Calculated properties

formula; functional; remark; result
Ru(CH3)(CO) adsorbed on the Ru(0001) surface; optB88-vdW//rev-vdW-DF2; "the same calculation in rev-vdW-DF2 missed its lab check; some starts fell apart, so it may be short-lived"; formation energy (against Ru(s), CH4(g), H2O(g) and H2(g)) 2.10 eV
adsorbed cyclo-C(CH2)CHCHCHCHCH on the (110) surface of molybdenum; optB88-vdW//rev-vdW-DF2; the same calculation in rev-vdW-DF2 missed its lab check; formation energy (against CH4(g) and H2(g)) 4.42 eV